First-principles data

At the harmonic transition-state theory on r2SCAN+rVV10//rev-vdW-DF2 level, the reaction Ru(Me-amd)2(CO)2* → Ru(CH3NC(CH3)NCH2)(Me-amd)(CO)2* + H* on Ru(10-15) precovered with 11.8 H per nm² (1.69 nm² cell, Me-amd: N,N'-dimethylacetamidinate) (remark: the same calculation in rev-vdW-DF2 missed its lab check on clean surfaces' barriers; any barrier to entering the layer is left out; may be too fast, as any rise to the separated fragments isn't counted) shows a log10 of the reactive uptake coefficient at 300 °C, excluding site blocking by the layer of 0.0.